DFT results

Task: estimate the GGA-PBEsol result for rhombohedral RhCu5 [R32, #155].
Answer: lowest optical phonon at the zone centre (negative if imaginary) 105.7 cm⁻¹

Task: estimate the HSE result for MnCo3Fe6Ni6 [I4mm] (remark: doubtful: it includes the strain energy of another functional's geometry).
Answer: formation energy -0.09 eV/atom

Q: What does r2SCAN+rVV10 give for Sc2Co2Si [C2/c] (remark: doubtful: it includes the strain energy of another functional's geometry)?
A: The formation energy is -0.53 eV/atom.

Q: What does HSE03 give for the (100) tetragonal KCaAs surface [P4/nmm, #129] (5.1 Å film)?
A: The calculated smallest direct gap is 1.142 eV.

Q: What does r²SCAN give for orthorhombic Ge3Pb5 [Fmm2, #42]?
A: The volume is 34.2 Å³/atom.

Q: What does HSE give for Mg2Hg4SeS5 [P1]?
A: The formation energy is -0.65 eV/atom.

Q: What does SG4 give for orthorhombic Ga5P2AsSb2 [Imm2, #44] (remark: doubtful: it includes the strain energy of another functional's geometry)?
A: The formation energy is -0.17 eV/atom.

Q: What does GGA-PBEsol give for rhombohedral MnHfF6 [R-3, #148] (remark: doubtful)?
A: The hole mass (harmonic mean over directions) is 1.771 m_e.

Task: estimate the r²SCAN result for the neutral Sr_Ca defect in orthorhombic Sr2CaWN4 [Pmn2_1, #31] (32-atom cell).
Answer: calculated widest gap near the Fermi level 2.500 eV and calculated gap between filled and empty levels 2.500 eV

Task: estimate the r²SCAN result for the (010) orthorhombic Sc2Ru3Al surface [Cmmm, #65] (13.1 Å film).
Answer: work function 4.22 eV

Task: estimate the GGA-PBEsol result for a (11-20) film of Ti6GaN (about 12 Å thick (on the ordered crystal's own axes), with Zr for the outermost Ti).
Answer: work function 3.51 eV

Q: What does HSE give for the (110) tetragonal BaPdCuGa2 surface [P4/nmm, #129] (10.9 Å film)?
A: The work function is 3.14 eV.